Calculated properties

## pristine surface of amorphous InGaZnO4, Si atom (bonded to N and 3 C; one of 2 alike) of intact adsorbed SiMe3(NHSiMe3), at a coverage of 0.86/nm²
HSE06 ΔSCF on r²SCAN+rVV10 geometries results
remark: its lab check passed, but had no case like this; one small patch, and a learned potential made the glass; a bond of the surface opens
Si 2p3/2 binding energy (referenced to the vacuum level of the adsorbate-free surface, calibrated to one measured line): 106.76 eV

## silicon (100) surface (2×1) whose dimers each carry one hydrogen atom and one OH group, with all the groups on the same side of the row, surface Si atom (bonded to O and 2 Si, and to F of the adsorbate; 1.3 Å below the adsorbate-free surface's top heavy atom) beside reacted NF3 (split into N (on Si) and 3 × F (on Si)), at a coverage of 0.85/nm²
HSE06 ΔSCF on r²SCAN+rVV10 geometries results
remark: other products may be lower
Si 2p3/2 binding energy (referenced to the vacuum level of the adsorbate-free surface, calibrated to one measured line): 106.25 eV
XPS chemical shift of Si 2p3/2 from the substrate component: 2.56 eV

## bare (0001) surface of α-Al2O3, Si atom (in C3H9OSi; bonded to O and 2 C, and to O of the surface) of reacted SiMe3(OMe) (split into C3H9OSi (on Al and O) and CH3 (on Al)), at a coverage of 0.73/nm²
PBEsol ΔSCF on r²SCAN+rVV10 geometries results
remark: its lab check passed, but had no case like this; other products may be lower
Si 2p3/2 binding energy (referenced to the vacuum level of the adsorbate-free surface, calibrated to one measured line): 107.13 eV

## 4H-SiC(0001) with a full monolayer of hydrogen atop the surface silicon atoms, Si atom (in C3H9Si; bonded to 3 C, and to Si of the surface) of the adsorbed product of the step Si-H* + SiMe3(NMe2) → Si-SiMe3* + HNMe2, at a coverage of 1.02/nm²
HSE06 ΔSCF on r²SCAN+rVV10 geometries results
remark: its lab check passed, but had no case like this; the product may have lower forms
Si 2p3/2 binding energy (referenced to the vacuum level of the adsorbate-free surface, calibrated to one measured line): 104.89 eV
XPS chemical shift of Si 2p3/2 from the substrate component: -0.75 eV

## dried amorphous SiO2, with strained, exposed Si and 1.4 free OH per nm², Si atom (bonded to 3 H and N) of intact adsorbed SiH3(NiPr2), coverage 0.69 per nm²
r²SCAN ΔSCF on r²SCAN+rVV10 geometries results
remark: its lab check passed, but had no case like this; one small patch, and a learned potential made the glass; the surface is metastable, as it has a lower form; at best metastable, as a reacted form is lower
Si 2p3/2 binding energy (referenced to the vacuum level of the adsorbate-free surface, calibrated to one measured line): 107.34 eV
XPS chemical shift of Si 2p3/2 from the substrate component: -1.48 eV
initial-state contribution to the Si 2p3/2 core-level shift relative to the substrate peak: -1.11 eV
final-state relaxation term in BE(Si 2p3/2) − BE(substrate Si 2p3/2): -0.37 eV

## clean CoSi2(111) with the surface stacking sequence Si/Co/Si, surface Si atom (bonded to 4 Co and 2 Si, and to Hf of the adsorbate; 1.5 Å below the adsorbate-free surface's top heavy atom) beside reacted HfCl4 (split into Cl3Hf (on Co and Si) and Cl (on Co and Si)), at a coverage of 0.91/nm²
RPBE ΔSCF on r²SCAN+rVV10 geometries results
remark: its lab check passed, but had no case like this; other products may be lower
Si 2p3/2 core-electron binding energy (CEBE) from EF on a scale anchored to one measured line: 99.44 eV
XPS chemical shift of Si 2p3/2 from the substrate component: -0.06 eV

## GaN(10-10) with one NH2 on each surface Ga atom and one H on each surface N atom, Si atom (in C3H9Si; bonded to 3 C, and to N of the surface) of the adsorbed product of the step N-H* + SiMe3(NMe2) → N-SiMe3* + HNMe2, at a coverage of 1.01/nm²
HSE06 ΔSCF on r²SCAN+rVV10 geometries results
remark: its lab check passed, but had no case like this; the product may have lower forms
Si 2p3/2 binding energy (referenced to the vacuum level of the adsorbate-free surface, calibrated to one measured line): 104.67 eV

## surface-hydroxylated m-HfO2(-111) (2.3 OH_t and 2.3 OH_br per nm²), Si atom (bonded to 2 H and 2 N, and to O of the surface) of intact adsorbed SiH2(NHtBu)2, at a coverage of 0.76/nm²
HSE06 ΔSCF on r²SCAN+rVV10 geometries results
remark: its lab check passed, but had no case like this
Si 2p3/2 binding energy (referenced to the vacuum level of the adsorbate-free surface, calibrated to one measured line): 105.91 eV